Computed values

Formula, System, Functional, Remark, Result
amorphous InGaZnO4 of low density (4.75 g/cm³), "O atom (bonded to 2 Ga and 1 Zn; 3.80 Å from the defect) at an O vacancy (charge +2; the missing O was bonded to 2 In, 1 Ga and 1 Zn; nearest metals Ga at 2.1 Å, In at 2.2 Å, In at 2.7 Å, Zn at 2.9 Å and Ga at 3.1 Å)", HSE06 on r²SCAN geometries, such values missed their lab check; a learned potential made the glass; includes a lasting rearrangement of the glass, ¹⁷O quadrupole coupling C_Q (eQV_zz/h) 5.56 MHz
elemental silicon, "N–O defect pair (N_{Si}–O_{i}), charge 0, spin 1/2, about C1 symmetry, nucleus: Si with 4 Si at 2.35 to 2.36 Å, 3.72 Å from the atom with the most spin", DD-PBE0 on HSE06 geometries, the isotropic part lacks core polarization, isotropic ²⁹Si hyperfine parameter A_iso -31.4 MHz; ²⁹Si anisotropic hyperfine parameter b (with A∥ = a + 2b) -4.06 MHz
ion-pair production in the gas phase (e + WH2F2 → WHF2⁺ + H⁻ + e), -, B2GP-PLYP-D3(BJ)//ωB97X-D3(BJ), not checked against measurements; a ground state's spin is unsure, 0 K thermochemical threshold energy 10.56 eV
amorphous SiO2 with 4.1×10¹⁴ OH/cm², "(cyclopentadienyl)trimethoxohafnium adsorbed on a full inhibitor layer of (dimethylamino)trimethylsilane (bound by SiMe3(NMe2) + H* → SiC3H9* + C2H7N; 2.8 per nm²), less one molecule per cell,, supercell area of 1.45 nm²", transition-state theory on ωB97M-V//r²SCAN+rVV10, not checked against measurements; one patch of a glass that a learned potential made; the slab has a lower form; with estimated vibrations, molecular desorption activation energy from the local Arrhenius slope at 250 °C 0.73 eV; common logarithm of k_des in s⁻¹ for the molecularly adsorbed species leaving intact at 150 °C 9.6; common logarithm of k_des in s⁻¹ for the molecularly adsorbed species leaving intact at 250 °C 11.3; common logarithm of k_des in s⁻¹ for the molecularly adsorbed species leaving intact at 350 °C 12.4
intermediate in the aqueous cleavage of the Si-C bond of Si(OSiH3)3-CH3 (a cluster model of a low-k organosilicate) by water, "3 further explicit waters, in pure water, associative path; at this point: adduct", B3LYP-D4/C-PCM, a structure keeps a stray imaginary mode, length of the Si–C bond to the leaving group 1.875 Å
diamond (carbon), "interstitial B, +1 charge state, excluding phonon scattering by free carriers", r²SCAN + T-matrix and Boltzmann transport, this method missed its lab check on dopants that give free carriers, "κ_lat(300 K) at a defect concentration of 1×10¹⁷ cm⁻³ 2320 W m-1 K-1; κ_L at room temperature with 1 × 10¹⁸ defects/cm³ 2160 W m-1 K-1; lattice thermal conductivity κ_l (300 K, 1e19 defects/cm³) 1430 W m-1 K-1; lattice contribution to the thermal conductivity at room temperature with 1 × 10²⁰ defects per cm³ 563 W m-1 K-1"
N dopant at the O site of amorphous In-Zn-O with cation ratio In:Zn = 1:3, "at an O site with original bond lengths of 1.95, 1.99 and 2.04 Å (Zn–O) and 2.08 Å (In–O)", HSE06 (relaxed in HSE06), "a learned potential made the glass; not checked against measurements, and a related check on crystals missed; the RPA puts such levels lower in energy; one site in one model; may include the glass's own relaxation", (+1/−1) level's depth below the conduction band minimum 0.53 eV
clean (0001) surface of ruthenium, "intact adsorbed C2H4, coverage 0.99 × 10¹⁴ cm⁻²", r²SCAN on r²SCAN+rVV10 geometries, -, adsorbate-modified work function 4.48 eV
a-HfO2 with OH coverage of 6.7 nm⁻², "surface Hf atom (bonded to 6 O, and to O of the adsorbate; 3.0 Å below the adsorbate-free surface's top heavy atom) beside intact adsorbed H2O, coverage 0.84 × 10¹⁴ cm⁻²", HSE06 ΔSCF on r²SCAN+rVV10 geometries, "its lab check passed, but had no case like this; one small patch, and a learned potential made the glass; its calibration, in a metal, may not carry over; less sure for a transition metal in a compound", "E_B(Hf 4f7/2) (adsorbate-free surface E_vac = 0, calibrated to one experimental line) 20.90 eV"
MoO2(C6H4O2)(OH)(H2O)⁻ (aq), "distorted octahedral, singlet, ligand bound by 2 phenolic O; ligand, in any protonation state: catecholate", ωB97M-V/SMD//B3LYP-D4 with no outer waters, -, Mo charge in Knizia's intrinsic atomic orbital scheme 1.86 e; intrinsic atomic orbital charge on the catecholate ligand -1.16 e; avg. O(oxo) IAO charge -0.68 e; intrinsic atomic orbital (IAO) charge of the hydroxo ligand -0.43 e; IAO charge on the water ligand 0.07 e; IAO partial charge of the most positively charged hydrogen atom 0.420 e
glassy Ga2O3, "O atom (bonded to 3 Ga; 3.17 Å from the defect) at an O vacancy holding one H (charge +1; as H on metal; the missing O was bonded to 3 Ga; nearest metals Ga at 1.7 Å, Ga at 2.5 Å, Ga at 2.6 Å, Ga at 3.6 Å and Ga at 3.6 Å)", HSE06 on r²SCAN geometries, such values missed their lab check; a learned potential made the glass; includes a lasting rearrangement of the glass, ¹⁷O quadrupole coupling C_Q (eQV_zz/h) -6.07 MHz
reaction Mo((CH3)3CN)2(N(CH3)2)2* → Mo((CH3)3CN)2(N(CH3)2)* + N(CH3)2* on Mo(110) precovered with 3.4 C2H5 per nm², A = 1.75 nm², harmonic transition-state theory on RPBE//rev-vdW-DF2, "the barrier may be too high, as the path starts above the reactants' lowest state; may be too fast, as any rise to the separated fragments isn't counted", log10 of the unblocked reaction probability per gas-surface encounter at 300 °C (no blocking by the layer) -38.7
the reaction CHCHCHCHCH* → CHCHCHCHC* + H* on Ir(111), -, r²SCAN+rVV10//rev-vdW-DF2, not checked against measurements, "reaction energy E_rxn, non-interacting separate adsorbates -0.40 eV"
two-atom system of uncharged Br and Sr in free space, "energies in the center-of-mass system, classical scattering by the repulsive branch of the lowest state identified", scalar-relativistic ωB97M-V, not checked against measurements, MTCS at 100 eV 5.03 Å²; MTCS at 300 eV 2.96 Å²; MTCS at 1000 eV 1.52 Å²; MTCS at 3000 eV 0.799 Å²